r2SCAN molecular dynamics run on bare monoclinic HfO2(-111), one impact of a neutral 25 eV Ar atom, incident along the normal, aimed at a point 0.1 Å from the highest Hf atom, on a line that passes 1.69 Å from O at the top and 0.10 Å from Hf 0.9 Å below the top, slab at 0 K, at the moment of the greatest force on the projectile (remark: the total energy wasn't well conserved; one trajectory, not a mean) finished: kinetic energy of the projectile = 0.38 eV